DFT results

[DFT (PBEsol)] As2Fe2K (I4/mmm), (101) slab, 3.6-Å-thick slab: work function = 4.25 eV